Simulation summary

- Cs2Li2BeAl2As4 (Ibam): r2SCAN+rVV10 density 4.02 g/cm³, cohesive energy 3.23 eV/atom
- Ag2Co2Te5Se (Pmmn, orthorhombic), (101) surface plane: r2SCAN surface energy 0.35 J/m²
- Na2Li7Mg3Au6In3Sn3 (P3m1, trigonal): r2SCAN+rVV10 volume 17.9 Å³ per atom
- Ca5Pt3 (I4/mcm, tetragonal), (411) surface plane: r2SCAN surface energy 0.72 J/m²
- Sb7Te (R3m, rhombohedral): r2SCAN+rVV10 density 6.68 g/cm³, energy above competing phases 47 meV/atom, cohesive energy 2.74 eV/atom, states at Fermi level 0.38 per eV per atom
- Fe3Pd (P4/mmm, tetragonal), (001) surface plane, slab: large: RPBE adsorption energy of H by RPBE -0.16 eV, adsorption energy of N by RPBE -0.86 eV, adsorption energy of H less that of N by RPBE 0.70 eV
- NiMnFeNbO6 (R3, rhombohedral): HSE06 computed least direct gap 2.47 eV, computed band gap with spin-orbit coupling 2.43 eV
- Pd2Be9Zn (P-4m2): r2SCAN formation energy -0.32 eV per atom
- Ti8Co17Al7 (Fm-3m, cubic): r2SCAN magnetic moment 0.44 μB per atom
- Y4GaThS4 (I4/m), (001) surface: PBEsol work function 2.93 eV
- MgZn2WO6 (R3, rhombohedral): HSE06 computed band gap 4.18 eV
- AuAl (P2_1/c, monoclinic): r2SCAN formation energy -0.35 eV per atom; vs observed: AuAl (β): formation enthalpy -77.4 kJ/mol, or -0.401 eV/atom